Task: estimate the binary-encounter-Bethe (BEB) theory on Hartree-Fock orbitals with an ωB97M-V threshold result for gaseous PF5 (name: phosphorus pentafluoride) (remark: not checked against measurements; its ionization threshold is unsure).
Answer: total electron-impact ionization cross section at 20 eV 0.316 Å², total electron-impact ionization cross section at 30 eV 2.15 Å², total electron-impact ionization cross section at 50 eV 4.69 Å², total electron-impact ionization cross section at 70 eV 5.93 Å², total electron-impact ionization cross section at 100 eV 6.65 Å² and total electron-impact ionization cross section at 200 eV 6.41 Å²

Q: What does binary-encounter-Bethe (BEB) theory on Hartree-Fock orbitals with an ωB97M-V threshold give for gaseous TiF4 (name: titanium tetrafluoride) (remark: not checked against measurements; Hartree-Fock's electronic state may differ from DFT's)?
A: The total electron-impact ionization cross section at 20 eV is 0.475 Å², the total electron-impact ionization cross section at 30 eV is 2.47 Å², the total electron-impact ionization cross section at 50 eV is 4.72 Å², the total electron-impact ionization cross section at 70 eV is 5.80 Å², the total electron-impact ionization cross section at 100 eV is 6.42 Å² and the total electron-impact ionization cross section at 200 eV is 6.15 Å².